Simulation summary

VCsI3 (P63/mmc) was studied in r²SCAN+U+rVV10, where its B/G ratio equals 2.53, its longitudinal sound velocity v_L equals 2.27 km s⁻¹, its shear wave velocity equals 1.16 km s⁻¹, its Debye velocity equals 1.29 km s⁻¹, its T_Debye equals 114 K and its lower limit of lattice thermal conductivity equals 0.22 W/m-K.